First-principles data

Compound & Case & Method & Remark & Mean shift in O 1s core-electron binding energy (ΔCEBE) across the 3 sites whose first coordination shell is 3 In, measured from the O average in the defect-free film [eV] & Relative O 1s binding energy (O mean in the defect-free film set to zero), mean across the 4 sites with 1 In + 1 Ga coordination [eV] & Site-averaged O 1s CLS in 1 In + 1 Ga + 1 Zn coordination (3 sites, site BE minus mean O BE in the defect-free film) [eV] \\
\hline
InGaZnO4 (amorphous, low density, 5.53 g/cm³) & hydroxyl's O at interstitial H (charge +1) & r2SCAN ΔSCF & a learned potential made the glass; without the cell's charged background, about 0.2 eV higher per unit of positive charge; some sites aren't minima in HSE06; some sites include a lasting rearrangement of the glass & 1.27 & 1.69 & 1.78 \\